First-principles data

1. tantalum diboride [P6/mmm], point defect Clᵢ, most favorable position, Cl 1-fold coordinated by B: r2SCAN meta-GGA (remark: the real crystal is probably full of vacancies, unlike this ideal one) closest Cl-B contact 1.72 Å, shortest distance from Cl to any B site of the undistorted host lattice 1.14 Å